First-principles data

Q: What does r2SCAN+rVV10 give for a W atom (bonded to 4 N, and to Ir of the surface) of intact adsorbed W(NtBu)2(NMe2)2 on clean (111) surface of iridium (θ = 0.63 nm⁻²)?
A: The minimum bond distance r_min(W–N) is 1.77 Å, the longest W–N bond length is 2.22 Å, the W–Ir bond length to the surface is 2.61 Å and the height above the topmost non-hydrogen atom of the adsorbate-free surface is 2.4 Å.